1. C (Fd-3m), Zn on C's site, charge -2, no free-carrier scattering, 1e20 defects/cm³: r2SCAN + T-matrix and Boltzmann transport (remark: this method missed its lab check on dopants that give free carriers) lattice thermal conductivity at 300 K with a boundary scattering length of 20 nm 61.9 W m-1 K-1, lattice thermal conductivity at 300 K with a boundary scattering length of 100 nm 163 W m-1 K-1, lattice thermal conductivity at 300 K with a boundary scattering length of 1000 nm 304 W m-1 K-1